{"compound": "SZn", "space_group": "F-43m", "system": "(111) CTB, rotation twin", "method": "PBEsol on r2SCAN geometries", "electron potential-energy step across the fault, towards the cation face [eV]": 0.008}
{"compound": "methylated amorphous SiO2 with 2.8 Si-CH3/nm² and 1.4 OH/nm² (model of SiOCH)", "system": "tricarbonyl(trimethylenemethane)ruthenium adsorbed on a full inhibitor layer of octylphosphonic acid (bound by OctPO3H2 + OH* → PC8H18O3* + H2O; 0.7 per nm²), in-plane cell area 1.45 nm²", "method": "optB88-vdW//r2SCAN+rVV10", "remark": "not checked against measurements; one patch of a glass that a learned potential made; the slab may have a lower form", "energy of molecular adsorption, with negative values meaning bound [eV]": -0.88}
{"compound": "V_O containing one H in amorphous In_2Ga_3Zn_1O_x", "system": "mean over 3 sites with 1 In + 2 Ga + 1 Zn around the site, Fermi level at the conduction band minimum, against ½O2 and ½H2", "method": "HSE06", "remark": "a learned potential made the glass; not checked against measurements", "formation energy in charge state +1 [eV]": 3.42}
{"compound": "bare Ru(0001) slab", "system": "B atom (in BH2; bonded to 2 H, and to 3 Ru of the surface) of the adsorbed product of the step BH3 → BH2* + H*, θ = 0.99 nm⁻²", "method": "r2SCAN ΔSCF on r2SCAN+rVV10 geometries", "remark": "its lab check passed, but had no case like this; the product may have lower forms", "B 1s binding energy (referenced to the Fermi level, calibrated to one measured line) [eV]": 188.42}
{"compound": "rutile GeO2", "space_group": "P42/mnm", "system": "carbon at the oxygen position, electrically neutral", "method": "r²SCAN", "smallest eigenvalue of the on-site force-constant matrix of C [eV/Å²]": 9.8, "on-site force constant of C along the intermediate principal axis [eV/Å²]": 22.4, "on-site force constant of C along the stiffest direction [eV/Å²]": 35.7}
{"compound": "a-InGaZnO (In:Ga:Zn = 2:2:1)", "system": "In atom (bonded to 6 O; 2.93 Å from the defect) at interstitial H (charge -1; as a hydroxyl; nearest metals In at 2.6 Å, In at 2.8 Å, In at 2.9 Å, Ga at 3.0 Å and In at 3.1 Å)", "method": "LAK on r2SCAN geometries", "remark": "such values missed their lab check, which had only other elements; a learned potential made the glass; the structure isn't a minimum in HSE06; metals trap two of the electrons, and in HSE06 such forms are almost never as stable as charge +1; includes a lasting rearrangement of the glass", "C_Q (e²qQ/h) of ¹¹⁵In [MHz]": -275}
{"compound": "amorphous Si2N2O with surface coverages of 1.7 nm⁻² for NH2, 3.4 nm⁻² for OH and 3.4 nm⁻² for NH", "system": "reaction O-H* + Ru(tmm)(CO)3 → O-Ru(CO)3(tmm·H)* (Ru(tmm)(CO)3 = tricarbonyl(trimethylenemethane)ruthenium) at a full inhibitor layer of (dimethylamino)trimethylsilane (bound by SiMe3(NMe2) + H* → SiC3H9* + C2H7N; 2.5 per nm²), supercell area 1.18 nm², p_gas = 10 Pa", "method": "transition-state theory on r2SCAN+rVV10", "remark": "not checked against measurements; from a constrained structure, not a true saddle; its edge-sharing tetrahedra may be unusually reactive; one patch of a glass that a learned potential made; the final products' energy is unknown; the slab has a lower form; with estimated vibrations", "base-10 logarithm of the per-site net rate in s⁻¹ at 150 °C, assuming no competing reactions": -40.0, "base-10 logarithm of the per-site net rate in s⁻¹ at 250 °C, assuming no competing reactions": -32.5, "base-10 logarithm of the per-site net rate in s⁻¹ at 350 °C, assuming no competing reactions": -27.4}
{"compound": "wurtzite Al0.67Sc0.33N with Mg on 4.17% of the cation sites and O on 4.17% of the anion sites", "system": "stress-free, one quasi-random Al30Sc16Mg2N46O2 cell, single domain", "method": "r2SCAN+rVV10", "remark": "this method missed its lab check", "d33 [pm/V]": 30.9, "d31 [pm/V]": -10.8, "d15 [pm/V]": -2.2, "effective thin-film piezoelectric constant d33,f, clamped in plane, along c [pm/V]": 15.38}
{"compound": "gaseous B(OEt)2", "system": "name: diethoxoboron", "method": "r2SCAN-D4//ωB97X-D3(BJ)", "remark": "not checked against measurements", "VIE [eV]": 7.90, "AIE [eV]": 5.84, "vertical EA [eV]": -0.18, "electron affinity (adiabatic) [eV]": 0.30, "E(neutral) − E(anion) at the anion's equilibrium geometry [eV]": 0.64}
{"compound": "polar Pca2₁ phase of Hf0.5Zr0.5O2 with 6.25 cat.% Ga and compensating vacancies on 1.56% of O sites", "system": "(111)-oriented film at +2% epitaxial strain, biaxial, one Hf15Zr15Ga2O63 special quasirandom structure, uniform switching through the Pbcm phase, oxygen ions passing through the cation planes", "method": "r2SCAN+rVV10", "volume per cation site (TS) [Å^3]": 33.53, "theoretical energy band gap (at the transition state) [eV]": 3.78}
{"compound": "slab of hexagonal wurtzite GaN(0001) in contact on both sides with the (0001) surface of short-circuited zirconium electrodes", "system": "8 cation planes thick, hcp Zr strained to fit the film, single domain", "method": "PBEsol on r2SCAN+rVV10 geometries", "remark": "the same calculation in HSE06 missed its lab check; an electrode reconstructed; an interface reacted; in GaN, electron barriers came out too high and hole barriers too low", "E_C − E_F at the interface that the polarisation points away from [eV]": 0.31, "electron barrier Φ_e at the interface with positive bound polarization charge [eV]": 1.49, "hole SBH at the interface on the tail side of the polarization vector [eV]": 1.57, "p-type SBH (polarization into the interface) [eV]": 0.39}
{"compound": "the gas-phase dissociative ionization e⁻ + SiMe3(NHMe) → SiMe3 + NHMe⁺ (rearranged) + 2 e⁻", "method": "r2SCAN-D4//ωB97X-D3(BJ)", "remark": "not checked against measurements", "thermochemical reaction threshold ΔE(0 K) [eV]": 10.19}
{"compound": "monoclinic ZrO2", "space_group": "P21/c", "system": "Ca on Zr's site, charge -2, atom: O with 2 Zr at 1.97 to 2.06 Å and 1 Ca at 2.22 Å, 2.2 Å from the defect", "method": "HSE06 ΔSCF on r2SCAN geometries", "remark": "such values missed their lab check", "O 1s BE shift referenced to the same crystallographic site in the pristine host [eV]": -0.92, "O 1s XPS chemical shift vs. the mean of all oxygen sites in the defect-free crystal [eV]": -1.17}
{"compound": "gaseous CH3Cl", "system": "name: chloromethane", "method": "ωB97X-D3(BJ)", "Hirshfeld partial charge on carbon [e]": -0.08, "Hirshfeld charge on each H atom [e]": 0.06, "Hirshfeld partial charge on chlorine [e]": -0.09}
{"compound": "O on N's site in a stack of amorphous HfO2 and amorphous SiO2 between TiN(001) electrodes with 1.7 more O per nm²", "system": "4.2 Å inside the electrode from interface 1 (with the amorphous HfO2), at a site bonded to 6 Ti, 8.6×10¹³ per cm²", "method": "LAK", "remark": "one site in one model; not checked against measurements", "E_f(E_F,electrode) relative to molecular O2 and molecular N2 [eV]": -1.67}
{"compound": "phosphosilicate glass with one P to eight Si (modelled as Si32P4O74)", "system": "one Xe atom, at one cell's lowest site, centred 3 Å from the nearest atom of the undisturbed glass, closest contact Xe to O 3.25 Å, at rest", "method": "r2SCAN+rVV10", "remark": "the glass is a bond-switching model; bonds of the glass change; counted from a lower form of the glass", "Bader charge on Xe [e]": 0.05, "largest atomic displacement u_max (glass atoms only) [Å]": 2.55, "deformation energy of the glass [eV]": 0.07}